DFT results

| formula | system | method | remark | result |
|---|---|---|---|---|
| α-cristobalite SiO2(101) with 4.9 single silanols per nm² | O atom (in C13H17HfO4; bonded to C and O; one of 2 alike) of the adsorbed product of the step O-Hf(MeCp)2(OMe)* + O3 → O-Hf(MeCp)(OMe)(MeCpO3)* (earlier: Hf(MeCp)2Me(OMe) binds at O-H and loses Me as CH4), coverage 0.61 per nm² | r²SCAN+rVV10 | the product may have lower forms | internuclear distance of the oxygen-carbon bond 1.44 Å; O–O bond length 1.45 Å; Δz above the uppermost heavy atom of the adsorbate-free surface 1.0 Å |
| HCN adsorbed on Ru(0001) precovered with 9.8 CH per nm² | 1.02 nm² cell | r²SCAN+rVV10//rev-vdW-DF2 | the same calculation in rev-vdW-DF2 missed its lab check on clean surfaces | adsorption energy (negative values indicate binding) -1.57 eV; ΔΔE_ads vs. clean surface (positive = weaker binding) 0.73 eV |
| a-InGaZnO4 model prepared by cooling at 3 K/ps | In atom (bonded to 6 O; 3.88 Å from the defect) at an O vacancy (charge 0; the missing O was bonded to 2 In and 1 Ga; nearest metals Ga at 1.5 Å, In at 1.8 Å, In at 2.4 Å, Zn at 3.2 Å and Zn at 3.2 Å) | r2SCAN | such values missed their lab check, which had only other elements; a learned potential made the glass | ¹¹⁵In C_Q -210 MHz; EFG asymmetry parameter η 0.19 |
| Si(nPr)(OMe)3 adsorbed on hydroxylated monoclinic HfO2(-111), with 2.3 terminal OH and 2.3 bridging OH per nm² | coverage 0.76 per nm², intact | RPBE-D3//r²SCAN+rVV10 | not checked against measurements | E_ads (negative for stable adsorption) -1.63 eV |